Simulation summary

When TaWRh4Ni2 [Amm2] (1 + 1 superlattice) is calculated with AM05 (remark: doubtful: it includes the strain energy of another functional's geometry), the E_f is -0.4 eV/atom.
When Ta4VW [Pmmm] (2 + 2 superlattice) is calculated with r2SCAN, the E_f is 0.0 eV/atom.